Computed values

polar orthorhombic (Pca21) Hf0.5Zr0.5O2 with Er on 6.25% of the cation sites and compensating vacancies on 1.56% of the O sites, (001) film at -2% biaxial strain, one quasi-random Hf15Zr15Er2O63 cell, single domain, axis 1 the long one and 3 along the polarization as counted from fluorite by DFT-LDA (remark: not checked against measurements) -> piezoelectric strain coefficient d33,f of a clamped thin film, normal to the film plane -2.46 pm/V
Hf0.5Zr0.5O2:Ce (Pca2₁, Ce on 12.5% of cation sites), (111) film, -2% biaxial strain, Hf14Zr14Ce4O64 SQS cell, single domain, axis 1 = long axis, axis 3 ∥ P (fluorite reference) by DFT (r2SCAN) (remark: not checked against measurements) -> piezoelectric strain coefficient d33,f of a clamped thin film, normal to the film plane -4.73 pm/V
ferroelectric orthorhombic (Pca2_1) ZrO2 with 1.56% uncompensated oxygen vacancies (per O site), (001) film, ε_biaxial = -2%, Zr32O63 per cell, monodomain, long axis ∥ x_1, P (vs. fluorite) along +x_3 by r²SCAN+rVV10 (remark: not checked against measurements) -> piezoelectric strain coefficient d33,f of a clamped thin film, normal to the film plane -3.13 pm/V
HfO2:Ti (Pca2₁, Ti on 12.5% of cation sites), (001) film, +2% biaxial strain, Hf28Ti4O64 SQS cell, single domain, axis 1 = long axis, axis 3 ∥ P (fluorite reference) by DFT (PBEsol) (remark: not checked against measurements) -> piezoelectric strain coefficient d33,f of a clamped thin film, normal to the film plane -8.41 pm/V
magnesium- and tantalum-codoped wurtzite AlN, with 25% and 12.5% of cation sites occupied, respectively, (0001) film, biaxial strain ε = -2%, one Al30Mg12Ta6N48 quasirandom cell, no domain walls by DFT (r2SCAN) (remark: the same calculation in r2SCAN+rVV10 missed its lab check) -> piezoelectric strain coefficient d33,f of a clamped thin film, normal to the film plane 4.92 pm/V
polar orthorhombic (Pca21) HfO2 with Y on 6.25% of the cation sites and compensating vacancies on 1.56% of the O sites, (001) film at -3% biaxial strain, one quasi-random Hf30Y2O63 cell, single domain, axis 1 the long one and 3 along the polarization as counted from fluorite by r²SCAN+rVV10 (remark: not checked against measurements; functionals disagree widely) -> piezoelectric strain coefficient d33,f of a clamped thin film, normal to the film plane -1.35 pm/V
vacancy-compensated Ca-doped Pca2₁ ZrO2, Ca on 3.12% of cation sites and vacancies on 1.56% of O sites, (111) film, 0% biaxial strain, Zr31CaO63 SQS cell, single domain, axis 1 = long axis, axis 3 ∥ P (fluorite reference) by DFT (PBEsol) (remark: not checked against measurements) -> piezoelectric strain coefficient d33,f of a clamped thin film, normal to the film plane -2.18 pm/V
polar orthorhombic (Pca2_1) HfO2, W on 12.5% of cation sites, compensating cation vacancies on 6.25% of cation sites, cell and ions relaxed to zero stress, single Hf26W4O64 SQS cell, single-domain state, 1 along the long axis, 3 along P measured from the fluorite phase by DFT-LDA (remark: not checked against measurements) -> d33,f piezo coefficient of a clamped thin film (c-axis direction) -5.34 pm/V
wurtzite polymorph of AlN, ε_biax = +1%, (0001) film, single ferroelectric domain by DFT-LDA (remark: not checked against measurements) -> piezoelectric strain coefficient d33,f of a clamped thin film, normal to the film plane 5.43 pm/V
wurtzite AlN alloyed with Sc at 25% of the cation sites, (0001) film, biaxial strain ε = -2%, one Al36Sc12N48 quasirandom cell, no domain walls by r²SCAN+rVV10 (remark: not checked against measurements) -> piezoelectric strain coefficient d33,f of a clamped thin film, normal to the film plane 5.49 pm/V
vacancy-compensated Ca-doped Pca2₁ Hf0.5Zr0.5O2, Ca on 3.12% of cation sites and vacancies on 1.56% of O sites, (111) film, -3% biaxial strain, Zr16Hf15CaO63 SQS cell, single domain, axis 1 = long axis, axis 3 ∥ P (fluorite reference) by DFT (r2SCAN) (remark: not checked against measurements) -> piezoelectric strain coefficient d33,f of a clamped thin film, normal to the film plane -6.04 pm/V
Hf0.5Zr0.5O2:Ce (Pca2₁, Ce on 6.25% of cation sites), (001) film, -1% biaxial strain, Hf15Zr15Ce2O64 SQS cell, single domain, axis 1 = long axis, axis 3 ∥ P (fluorite reference) by DFT-LDA (remark: not checked against measurements) -> piezoelectric strain coefficient d33,f of a clamped thin film, normal to the film plane -3.62 pm/V
polar orthorhombic (Pca21) Hf0.5Zr0.5O2 with Gd on 6.25% of the cation sites and compensating vacancies on 1.56% of the O sites, (001) film at +2% biaxial strain, one quasi-random Hf15Zr15Gd2O63 cell, single domain, axis 1 the long one and 3 along the polarization as counted from fluorite by DFT (r2SCAN) (remark: not checked against measurements) -> piezoelectric strain coefficient d33,f of a clamped thin film, normal to the film plane -6.03 pm/V
Hf0.5Zr0.5O2:Si (Pca2₁, Si on 6.25% of cation sites), (001) film, -2% biaxial strain, Hf15Zr15Si2O64 SQS cell, single domain, axis 1 = long axis, axis 3 ∥ P (fluorite reference) by DFT (r2SCAN) (remark: not checked against measurements) -> piezoelectric strain coefficient d33,f of a clamped thin film, normal to the film plane -3.07 pm/V
polar orthorhombic (Pca21) ZrO2 with Si on 6.25% of the cation sites, (111) film at -1% biaxial strain, one quasi-random Zr30Si2O64 cell, single domain, axis 1 the long one and 3 along the polarization as counted from fluorite by DFT-LDA (remark: not checked against measurements) -> piezoelectric strain coefficient d33,f of a clamped thin film, normal to the film plane -3.13 pm/V
zinc- and zirconium-codoped wurtzite GaN, with 16.7% and 16.7% of cation sites occupied, respectively, (0001) film, biaxial strain ε = +2%, one Ga32Zn8Zr8N48 quasirandom cell, no domain walls by r²SCAN+rVV10 (remark: this method missed its lab check) -> piezoelectric strain coefficient d33,f of a clamped thin film, normal to the film plane 9.61 pm/V